{"formula": "an O vacancy near the interface of amorphous HfO2 on monolayer WS2", "case": "5.2 Å into the amorphous HfO2 from interface 1, at a site bonded to 4 Hf", "xc": "HISS", "remark": "one site in one model; one charge is only metastable; the same calculation in HSE06 missed its lab check", "(+1/0) charge transition level above the VBM of monolayer WS2 [eV]": 2.33}